First-principles data

- bare cubic TaN(100), distorted, reaction MoO2Cl2 → MoOCl2* + O* at a full inhibitor layer of pyridine (bound by pyridine → C5H4N* + ½ H2; 5.2 per nm²), 1.54 nm² supercell: r2SCAN+rVV10 (remark: the ideal slab's distortion is peculiar to this cell; the reference layer relaxed to a lower form) atoms-in-molecules (AIM) charge of the reacting Ta atom at the transition state 2.44 e, atoms-in-molecules (AIM) charge of the reacting Mo atom at the transition state 1.97 e, atoms-in-molecules (AIM) charge of the reacting O atom at the transition state -1.06 e